Simulation summary

With DFT-r2SCAN, we obtain for cobalt chromium nitride (Co3CrN4) (I-42m, tetragonal) a DOS at EF of 0.29 per eV per atom.